Computed values

Q: What does HSE06 with spin-orbit coupling where it matters, averaged at 300 K, over all directions give for As2MoTe2 (space group P3m1, no. 156)?
A: The avg. mh* at the HSE06 level is 1.56 m₀.

Q: What does HSE06 with spin-orbit coupling where it matters, averaged at 300 K, over all directions give for Al2BiP (space group I-42d, no. 122)?
A: The avg. mh* at the HSE06 level is 0.55 m₀.

Task: estimate the HSE06 with spin-orbit coupling where it matters, averaged at 300 K, over all directions result for MoSiN4 (space group P-6m2).
Answer: avg. mh* at the HSE06 level 0.52 m₀

Task: estimate the HSE06 with spin-orbit coupling where it matters, averaged at 300 K, over all directions result for ordered Cd0.4Zn0.6In0.2Ga0.8AsS (space group Pmm2, no. 25) (carriers: holes).
Answer: avg. mh* at the HSE06 level 0.24 m₀

Q: What does HSE06 with spin-orbit coupling where it matters, averaged at 300 K, over all directions give for Tl2MgF4 (space group I4/mmm)?
A: The avg. mh* at the HSE06 level is 1.37 m₀.

Q: What does HSE06 with spin-orbit coupling where it matters, averaged at 300 K, over all directions give for Be3F4H2 (space group C2, no. 5)?
A: The avg. mh* at the HSE06 level is 2.32 m₀.

Q: What does HSE06 with spin-orbit coupling where it matters, averaged at 300 K, over all directions give for Si3BC3P (space group R3m)?
A: The avg. mh* at the HSE06 level is 0.69 m₀.

Task: estimate the HSE06 with spin-orbit coupling where it matters, averaged at 300 K, over all directions result for Ge2InTe (space group P-3m1, no. 164) (carriers: both).
Answer: avg. mh* at the HSE06 level 0.27 m₀

Q: What does HSE06 with spin-orbit coupling where it matters, averaged at 300 K, over all directions give for InO2Y (space group R3m, no. 160)?
A: The avg. mh* at the HSE06 level is 0.71 m₀.

Q: What does HSE06 with spin-orbit coupling where it matters, averaged at 300 K, over all directions give for Se2TeZr (space group P21/c, no. 14)?
A: The avg. mh* at the HSE06 level is 0.85 m₀.

Task: estimate the HSE06 with spin-orbit coupling where it matters, averaged at 300 K, over all directions result for chalcopyrite cadmium germanium diphosphide (carriers: holes).
Answer: avg. mh* at the HSE06 level 0.34 m₀

Q: What does HSE06 with spin-orbit coupling where it matters, averaged at 300 K, over all directions give for FeSe4Zn3 (space group Pmm2, no. 25) (carriers: holes) (remark: without spin-orbit coupling)?
A: The avg. mh* at the HSE06 level is 0.73 m₀.

Q: What does HSE06 with spin-orbit coupling where it matters, averaged at 300 K, over all directions give for tetragonal scheelite bismuth orthovanadate (space group I41/a, no. 88)?
A: The avg. mh* at the HSE06 level is 1.20 m₀.

Q: What does HSE06 with spin-orbit coupling where it matters, averaged at 300 K give for rock-salt silver monofluoride (space group Fm-3m, no. 225)?
A: The avg. mh* at the HSE06 level is 1.55 m₀.

Task: estimate the HSE06 with spin-orbit coupling where it matters, averaged at 300 K, over all directions result for hafnium sulphate (space group P-3m1, no. 164).
Answer: avg. mh* at the HSE06 level 8.34 m₀

Q: What does HSE06 with spin-orbit coupling where it matters, averaged at 300 K, over all directions give for WMoSe4 (space group P-6m2) (carriers: holes)?
A: The avg. mh* at the HSE06 level is 0.72 m₀.

Task: estimate the HSE06 with spin-orbit coupling where it matters, averaged at 300 K, over all directions result for AlAsSeZn (space group Pmm2, no. 25).
Answer: avg. mh* at the HSE06 level 0.38 m₀

Q: What does HSE06 with spin-orbit coupling where it matters, averaged at 300 K give for trimagnesium diarsenide (space group Ia-3, no. 206)?
A: The avg. mh* at the HSE06 level is 1.12 m₀.

Q: What does HSE06 with spin-orbit coupling where it matters, averaged at 300 K, over all directions give for CdI6Sn2 (space group C2/m, no. 12)?
A: The avg. mh* at the HSE06 level is 1.19 m₀.

Task: estimate the HSE06 with spin-orbit coupling where it matters, averaged at 300 K, over all directions result for orthorhombic TlF (space group Pbcm).
Answer: avg. mh* at the HSE06 level 1.98 m₀

Q: What does HSE06 with spin-orbit coupling where it matters, averaged at 300 K, over all directions give for indium(II) sulfide (space group C2/m, no. 12)?
A: The avg. mh* at the HSE06 level is 0.50 m₀.

Q: What does HSE06 with spin-orbit coupling where it matters, averaged at 300 K, over all directions give for ordered Sr2.5Ca0.5PbO4 (space group I-42m, no. 121) (carriers: holes)?
A: The avg. mh* at the HSE06 level is 0.29 m₀.

Q: What does HSE06 with spin-orbit coupling where it matters, averaged at 300 K, over all directions give for Li6Mg2SnS6 (space group R-3)?
A: The avg. mh* at the HSE06 level is 1.56 m₀.

Task: estimate the HSE06 with spin-orbit coupling where it matters, averaged at 300 K result for sodium hydride (space group Fm-3m, no. 225).
Answer: avg. mh* at the HSE06 level 1.43 m₀

Q: What does HSE06 with spin-orbit coupling where it matters, averaged at 300 K, over all directions give for sodium bisulfide (space group P4/nmm, no. 129)?
A: The avg. mh* at the HSE06 level is 1.56 m₀.

Q: What does HSE06 with spin-orbit coupling where it matters, averaged at 300 K, over all directions give for Tl3VO4 (space group I-43m)?
A: The avg. mh* at the HSE06 level is 1.88 m₀.

Task: estimate the HSE06 with spin-orbit coupling where it matters, averaged at 300 K, over all directions result for CaH6O6Sn2 (space group R-3, no. 148).
Answer: avg. mh* at the HSE06 level 0.91 m₀

Q: What does HSE06 with spin-orbit coupling where it matters, averaged at 300 K give for CdS3Se3Zn5 (space group Pmm2, no. 25) (carriers: holes)?
A: The avg. mh* at the HSE06 level is 0.56 m₀.

Task: estimate the HSE06 with spin-orbit coupling where it matters, averaged at 300 K, over all directions result for As4Ga5S5SbZn5 (space group Pmm2, no. 25) (carriers: holes).
Answer: avg. mh* at the HSE06 level 0.23 m₀

Q: What does HSE06 with spin-orbit coupling where it matters, averaged at 300 K, over all directions give for As2Mg (space group I4122, no. 98)?
A: The avg. mh* at the HSE06 level is 0.41 m₀.

Task: estimate the HSE06 with spin-orbit coupling where it matters, averaged at 300 K, over all directions result for MgCdZn2Te4 (space group R3m) (carriers: both).
Answer: avg. mh* at the HSE06 level 0.42 m₀

Task: estimate the HSE06 with spin-orbit coupling where it matters, averaged at 300 K result for Ba2P2Zn (space group Ibam, no. 72) (carriers: both).
Answer: avg. mh* at the HSE06 level 0.55 m₀